First-principles data

Compound & Symmetry & Functional & Magnetization M [μB per atom] \\
\hline
monoclinic Mg2CrTaO6 & P21/m & r2SCAN+U & 0.00 \\
monoclinic Ce4N2SCl & P2/m & DFT (r2SCAN) & 0.02 \\
Cr2TaTe6 & C2/m & r2SCAN+rVV10 & 0.62 \\
tetragonal Mg30FeSnO32 & P4/mmm & r2SCAN+U & 0.00 \\